First-principles data

crystal & symmetry & theory & computed energy gap [eV] \\
\hline
BaPtIrGe2 & I-4m2 & optB88-vdW & 0.00 \\